At the r2SCAN on r2SCAN+rVV10 geometries level, a surface N atom (bonded to 3 Si; 2.0 Å below the adsorbate-free surface's top heavy atom; N-Si 1.76 to 1.77 Å) beside intact adsorbed O3 on bare (10-10) face of beta-Si₃N₄ (surface concentration Γ = 0.76 nm⁻²) (remark: a bond of the surface opens) shows a Bader charge on N in the ground state of -2.30 e and an atoms-in-molecules (AIM) charge on N with the core vacancy present and its charge counted of -1.74 e.
According to r2SCAN on r2SCAN+rVV10 geometries, an N atom (bonded to C and W; one of 2 alike) of intact adsorbed W(NtBu)2(NMe2)2 on HfO₂(-111) (monoclinic, hydroxylated, 2.3 terminal OH nm⁻² + 2.3 bridging OH nm⁻²) (surface concentration Γ = 0.57 nm⁻²) (remark: at best metastable, as a reacted form is lower) has a Bader charge on N in the ground state of -1.16 e, an atoms-in-molecules (AIM) charge on N with the core vacancy present and its charge counted of -1.08 e and a gain in QTAIM electron population of the adsorbate due to the core hole (exaggerates the charge transfer) of 0.20.
At the r2SCAN on r2SCAN+rVV10 geometries level, an N atom (in C6H18N3Sn; bonded to 2 C and Sn; one of 3 alike) of reacted Sn(NMe2)4 (split into C6H18FN3Sn (with F from the slab, with no bond to the surface) and C2H6N (on Si)) on Si(100)-(2×1), with one F on each dimer atom (coverage 0.85 per nm²) (remark: other products may be lower) shows a Bader charge on N in the ground state of -1.25 e, an atoms-in-molecules (AIM) charge on N with the core vacancy present and its charge counted of -1.17 e, a gain in QTAIM electron population of the adsorbate due to the core hole (exaggerates the charge transfer) of 0.14 and a max–min spread in initial-state N 1s chemical shifts among like atoms of 0.14 eV.
At the r2SCAN on r2SCAN+rVV10 geometries level, an N atom (in C6H16N2Zr; bonded to 2 C and Zr; accepting an H bond from O; one of 2 alike) of the adsorbed product of the step O-H* + O-Zr(NEtMe)3* → (O)2Zr(NEtMe)2* + HNEtMe (earlier: Zr(NEtMe)4 binds at O-H and loses NEtMe as HNEtMe) on hydroxylated hexagonal La₂O₃(0001) (10.0 OH/nm²) (surface concentration Γ = 0.83 nm⁻²) (remark: one of several forms of this termination; the surface is metastable, as it has a lower form; the product may have lower forms; a little less sure, as it converged slowly) shows an atoms-in-molecules (AIM) charge on N with the core vacancy present and its charge counted of -1.21 e and a gain in QTAIM electron population of the adsorbate due to the core hole (exaggerates the charge transfer) of 0.20.
According to r2SCAN on r2SCAN+rVV10 geometries, a surface N atom (bonded to Al, and to Ta of the adsorbate; accepting 2 H bonds from N; level with the adsorbate-free surface's top heavy atom) beside the adsorbed product of the step N-H* + N-Ta(NH2)4* → (N)2Ta(NH2)3* + NH3 (earlier: TaCl5 binds at N-H and loses Cl as HCl, then NH3 replaces the grafted group's Cl with NH2, releasing HCl (four times)) on NH₂/H-terminated AlN(10-10) (one NH₂ on each top-layer Al, one H on each top-layer N) (surface concentration Γ = 1.08 nm⁻²) (remark: one NH2 had gained or lost an atom beforehand, which the equation doesn't show; the product may have lower forms) has a Bader charge on N in the ground state of -1.64 e and an atoms-in-molecules (AIM) charge on N with the core vacancy present and its charge counted of -1.31 e.
According to r2SCAN on r2SCAN+rVV10 geometries, an N atom (in C4H11N2Sb; bonded to 2 C and Sb; accepting an H bond from O) of the adsorbed product of the step O-Sb(NMe2)2* + H → O-Sb(NMe2)(NMeCH2)* + H2 (earlier: Sb(NMe2)3 binds at O-H and loses NMe2 as HNMe2) on silanol-terminated SiO₂ (α-cristobalite, (101) face) with 4.9 single ≡Si–OH sites per nm² (surface concentration Γ = 0.61 nm⁻²) (remark: the product may have lower forms) has a Bader charge on N in the ground state of -1.24 e.